DFT results

crystal  method  remark  log10 of the compensating charge per cm³
crystal of WS2 with tantalum doping of 10^20.7 per cm³, thermally annealed at 425 °C following 800 °C growth at anion share 0.7 under hydrogen at 10^−3.5 bar  HSE06 defect energies with mass action  hydrogen from H2 or its compound with the anion, whichever gives it the lower chemical potential; an upper limit  12
WSe2:Nb (N_Nb = 10^18.3 cm⁻³, T_growth = 480 °C, anion share = 0.7)  VASP (PBEsol with hybrid band edges)  an upper limit  12
SiGe alloy (Ge content: 5%, B concentration: 10^20.3/cm³, growth: 900 °C in 10^−1 bar hydrogen, post-growth anneal: 300 °C)  Ours   (r²SCAN)  an upper limit  12
MoTe2:Nb (N_Nb = 10^18.5 cm⁻³, T_growth = 800 °C, anion share = 0.6)  VASP (PBEsol with hybrid band edges)  an upper limit  12